First-principles data

With HSE06, we obtain for SrCa3O4 (Pm-3m) a calculated band gap of 5.0 eV. With r2SCAN+rVV10, we obtain for InGa2N3 (Pna21) a calculated band gap of 1.4 eV. With r2SCAN, we obtain for HfGeCl6 (R3) a calculated band gap of 3.7 eV. As measured, CdGeP2 (I-42d) has a band gap of 1.72 eV (chalcopyrite). With DD-RSH-CAM with spin-orbit coupling, we obtain for CdGeP2 chalcopyrite a calculated band gap of 1.7 eV. With HSE06, we obtain for Au3BS3 (P-3m1) a calculated band gap of 1.5 eV. With G0W0 with spin-orbit coupling, we obtain for SnP2O7 (P63/m) a calculated band gap of 8.0 eV. With r2SCAN, we obtain for BaAgTiSbO6 (F-43m) a calculated band gap of 2.4 eV. With HSE06, we obtain for GaAlF6 (R-3) a calculated band gap of 8.9 eV. With TASK, we obtain for CaGeAs2 (I-42d) a calculated band gap of 1.1 eV. Calculations on Sr2Ca2Dy2NiAl2O11 (C2/m) with HSE06 (remark: 4f levels left out) yield a calculated band gap of 4.4 eV. Calculations on Ru8Ga4Sn9 (C2/c) with r2SCAN yield a calculated band gap of 0.0 eV. With HSE06, we obtain for Zn3InAsSe3 (Pmm2) a calculated band gap of 1.4 eV. Calculations on RaPrCuS3 (Pnma) with HSE06 (remark: 4f levels left out) yield a calculated band gap of 1.3 eV. Calculations on Ba2AlTaO6 (Fm-3m) with DD-RSH-CAM with spin-orbit coupling yield a calculated band gap of 6.3 eV. With r2SCAN, we obtain for TaVWRe (F-43m) a calculated band gap of 0.0 eV. Calculations on CdGeN2 (I-42d) with DD-RSH-CAM with spin-orbit coupling yield a calculated band gap of 2.2 eV. Calculations on Pb3(AsO4)2 (P2_1/c) with HSE06 yield a calculated band gap of 4.7 eV. In the lab, Sm2O3 (Ia-3) shows a band gap of 5.0 eV (cubic). With r2SCAN, we obtain for Sm2O3 (Ia-3) (remark: 4f levels left out) a calculated band gap of 4.3 eV. Calculations on Mg3Al3N5 (R3m) with HSE06 yield a calculated band gap of 3.4 eV. Calculations on ordered Ge0.875Si0.125O2 (Immm) with HSE06 yield a calculated band gap of 4.2 eV. With HSE06, we obtain for CdBeTeSe (R3m) a calculated band gap of 2.2 eV. With HSE06, we obtain for ZnIr2Se4 (Fd-3m) a calculated band gap of 1.6 eV. With r2SCAN+U, we obtain for wolframite-type FeMoO4 a calculated band gap of 0.1 eV. Calculations on RbTlAl2O4 (Pbca) with HSE06 yield a calculated band gap of 3.9 eV.